AuBa₂N (R3m) by DFT-LDA -> reciprocal of the direction-averaged inverse hole effective mass 0.719 m_0